Computed values

trigonal lead bismuth selenide (Pb₂Bi₂Se₅) in P-3m1; rev-vdW-DF2; lattice constant a: 4.247 Å; cell parameter along the c axis: 16.78 Å; D_calc: 7.777 g/cm^3; mean nearest-neighbor separation: 2.982 Å; vs lab value: a = 4.22, c = 16.42 Å (Pb2Bi2Se5 type)
cubic CoFe intermetallic in Pm-3m, +1% uniaxial strain along [111]; WC; net spin moment: 2.22 μ_B/atom; vs lab value: unstrained CoFe (CsCl type (B2), Pm-3m): saturation moment per atom = 2.35 μB (atomically ordered)